DFT results

DFT (LDA) gives PdNi₄In intermetallic (F-43m, #216) a density of states within about 0.4 eV of the Fermi level of 1.099 states/eV per atom.
rVV10 predicts that a neutral vacant tellurium site (VTe) (site 3 of 3) in W₃NbS₅Te₃ (P3m1, #156) (36-atom supercell) has a density of states within about 0.4 eV of the Fermi level of 0.214 states/eV per atom.
DFT-r2SCAN gives neutral iron on the rhodium site (Fe_Rh) in VFeIrRh intermetallic (I-4m2, #119) (32-atom supercell) (remark: doubtful) a density of states within about 0.4 eV of the Fermi level of 0.756 states/eV per atom, a spin polarisation near the Fermi level of -3.91 %, a net spin moment of the cell of 2.061 μB and a largest spin moment on one atom of 3.161 μB.
DFT-PBEsol predicts that antimony replacing tantalum (SbTa) in tantalum nitride (Ta₄N₅) (I4/m, #87) (1-in-16 replacement) has a density of states within about 0.4 eV of the Fermi level of 0.218 states/eV per atom.
DFT-r2SCAN gives Ba3ZnInGe2 (C2/c) a density of states within about 0.4 eV of the Fermi level of 0.523 states/eV per atom and an energy of mixing from Ba3Zn2Ge2 and Ba3In2Ge2 in the Immm structure of 0.415 meV/atom.
HSE12 predicts that ScAuIn (P-62m) has a density of states within about 0.4 eV of the Fermi level of 0.222 states/eV per atom.
rSCAN gives TiTa₅W₆ intermetallic (C2/m, #12) a density of states within about 0.4 eV of the Fermi level of 0.870 states/eV per atom.
DFT-r2SCAN predicts that lanthanum copper germanide (La₂Cu₃Ge) (Fmmm, #69) has a density of states within about 0.4 eV of the Fermi level of 0.614 states/eV per atom.
r2SCAN-L predicts that silver tin selenide (Ag₄Sn₂Se₅) (C2/m, #12) has a density of states within about 0.4 eV of the Fermi level of 0.481 states/eV per atom.
DFT-r2SCAN predicts that lead replacing bismuth (PbBi) in palladium gold bismuth antimonide (Pd₃AuBi₂Sb₆) (R-3, #148) (1-in-8 replacement) has a density of states within about 0.4 eV of the Fermi level of 0.392 states/eV per atom.
DFT-r2SCAN predicts that a neutral vacant yttrium site (VY) (next to 4 Se and 2 Te) in ordered YTe₀.₅Se₀.₅ (P4mm, #99) (32-atom supercell) has a density of states within about 0.4 eV of the Fermi level of 0.475 states/eV per atom.
rMS-RPBEl gives lanthanum replacing niobium (LaNb) in A15 SnNb₃ (Pm-3n, #223) (1-in-24 replacement) a density of states within about 0.4 eV of the Fermi level of 1.075 states/eV per atom.